Calculated properties

Mo2 O6 Ti1 V1 (R3) by r2SCAN+D3(BJ)-ATM (remark: doubtful) → net spin moment 0.10 μB/atom
rock-salt NaCl (Fm-3m), (110) in-plane biaxial strain of +0.8% by QSGW → theoretical E<sub>g</sub> (direct) 9.320 eV [measured: unstrained NaCl (Fm-3m): band gap 8.97 eV]
Al1 Ga1 Sr1 Te4 (I222) by GGA-PBEsol → bulk modulus K 28 GPa
C1 N2 Nb1 Ta2 (Cm) by SG4 → near-Fermi-level density of states (DOS, window half-width ≈ 0.2 eV) 0.452 states/eV per atom
rubidium tellurite (Rb<sub>2</sub>TeO<sub>3</sub>) (P321), +1.5% (0001) biaxial strain, out-of-plane dimension fixed by HSE06 hybrid DFT (remark: without LO-TO splitting) → highest optical phonon frequency at Γ 784 cm⁻¹
Se2 Te1 Zn3 (P3m1) by r2SCAN+SOC → average volume per atom 24.6 Å3/atom
Nb2Au (I4/mcm) by r2SCAN meta-GGA → D<sub>calc</sub> 11.54 g cm⁻³, average nearest-neighbor distance 2.651 Å, a 6.496 Å, c-axis length 5.220 Å, average distance from the Nb site to its 15 nearest neighbors 3.158 Å
As1 Ca4 Cl1 Se2 (I4/mmm) by r2SCAN meta-GGA → average volume per atom 26.2 Å3/atom
Ge4 Hf3 Ti1 Zr4 (I-42m) by GGA-PBEsol → near-Fermi-level density of states (DOS, window half-width ≈ 0.4 eV) 0.713 states/eV per atom, Hill shear modulus 58.61 GPa, Young's modulus E in the Hill approximation 153.0 GPa, stiffness matrix element C11 232.5 GPa, stiffness matrix element C12 61.67 GPa, stiffness matrix element C13 78.61 GPa
C2 Mo1 Ta1 (P-6) by HISS → near-Fermi-level density of states (DOS, window half-width ≈ 0.4 eV) 0.269 states/eV per atom
Ac1 Na2 Se4 Y1 (P2/m) by optB86b-vdW → hole eff. mass (directional harmonic avg.) 0.551 m_0
Au2 Ge1 Hg1 Te4 (I-42m) by GGA-PBEsol → near-Fermi-level density of states (DOS, window half-width ≈ 0.2 eV) 0.170 states/eV per atom